{"compound": "trigonal HgPbBi intermetallic", "space_group": "P3m1", "method": "DFT (LDA)", "net magnetization [μ_B/atom]": 0.00}
{"compound": "tetragonal sodium calcium beryllium arsenide (NaCaBe2As4)", "space_group": "P4mm", "method": "r2SCAN+rVV10", "net magnetization [μ_B/atom]": 0.00}
{"compound": "orthorhombic Tl2TeS2", "space_group": "Cmc21", "method": "r2SCAN+rVV10", "net magnetization [μ_B/atom]": 0.00}
{"compound": "stannite Cu2HgGeS4", "space_group": "I-42m", "method": "r2SCAN+rVV10", "net magnetization [μ_B/atom]": 0.00}
{"compound": "hexagonal titanium phosphide (TiP)", "space_group": "P63/mmc", "method": "DFT (r2SCAN)", "net magnetization [μ_B/atom]": 0.00}
{"compound": "NaYTe2", "space_group": "R-3m", "method": "DFT (r2SCAN)", "net magnetization [μ_B/atom]": 0.00}
{"compound": "monoclinic Rb2GeS3", "space_group": "C2/m", "method": "rev-vdW-DF2", "net magnetization [μ_B/atom]": 0.00}
{"compound": "rhombohedral lithium gallium fluoride (Li3GaF6)", "space_group": "R3", "method": "DFT-PBEsol", "net magnetization [μ_B/atom]": 0.00}
{"compound": "hexagonal Zr2AsN", "space_group": "P63/mmc", "method": "DFT (r2SCAN)", "net magnetization [μ_B/atom]": 0.00}
{"compound": "cubic LiZnAl6 intermetallic", "space_group": "Fm-3m", "method": "DFT-PBEsol", "net magnetization [μ_B/atom]": 0.00}
{"compound": "cubic Na3SbS4", "space_group": "I-43m", "method": "DFT-PBEsol", "net magnetization [μ_B/atom]": 0.00}
{"compound": "RbCaBr3", "space_group": "Pnma", "method": "DFT (r2SCAN)", "net magnetization [μ_B/atom]": 0.00}
{"compound": "hexagonal ZrNiAl intermetallic", "space_group": "P-62m", "method": "r2SCAN+rVV10", "net magnetization [μ_B/atom]": 0.00}
{"compound": "tetragonal strontium chromium oxide (SrCrO3)", "space_group": "P4/mmm", "method": "r2SCAN+rVV10", "net magnetization [μ_B/atom]": 0.00}
{"compound": "orthorhombic potassium silver oxide (KAg3O2)", "space_group": "Ima2", "method": "DFT (r2SCAN)", "net magnetization [μ_B/atom]": 0.00}
{"compound": "triclinic Rb12Zr6AsF33", "space_group": "P1", "method": "DFT (r2SCAN)", "net magnetization [μ_B/atom]": 0.00}
{"compound": "LiNi2Sn3", "space_group": "P-6m2", "method": "DFT (r2SCAN)", "net magnetization [μ_B/atom]": 0.00}
{"compound": "cubic scandium rhodium telluride (ScRhTe)", "space_group": "F-43m", "method": "optB86b-vdW", "net magnetization [μ_B/atom]": 0.00}
{"compound": "V2CAs MAX phase", "method": "DFT (r2SCAN)", "net magnetization [μ_B/atom]": 0.00}
{"compound": "KMgGeP2", "space_group": "C2/m", "method": "r2SCAN+rVV10", "net magnetization [μ_B/atom]": 0.00}
{"compound": "rhombohedral gallium sulfide (Ga2S3)", "space_group": "R3m", "method": "r2SCAN+rVV10", "net magnetization [μ_B/atom]": 0.00}
{"compound": "BaPdAl2", "space_group": "Cmcm", "method": "DFT (r2SCAN)", "net magnetization [μ_B/atom]": 0.00}
{"compound": "rhombohedral NaCo(CO3)2", "space_group": "R-3", "method": "DFT-PBEsol", "net magnetization [μ_B/atom]": 0.00}
{"compound": "hexagonal thallium actinium telluride (TlAcTe2)", "space_group": "P63/mmc", "method": "r2SCAN+rVV10", "net magnetization [μ_B/atom]": 0.00}